DFT results

An O atom (bonded to 3 In and 1 Zn; to 3 In without the defect; 3.36 Å from the defect) at interstitial H (charge -1; as a hydroxyl; nearest metals Zn at 2.4 Å, Zn at 2.5 Å, In at 2.8 Å, In at 2.9 Å and In at 2.9 Å) in a-In–Ga–Zn–O with cation ratio In:Ga:Zn = 2:2:1 was studied in LAK on r2SCAN geometries (remark: such values missed their lab check; a learned potential made the glass; metals trap two of the electrons, and in HSE06 such forms are almost never as stable as charge +1; includes a lasting rearrangement of the glass), where its ¹⁷O C_Q equals 2.83 MHz.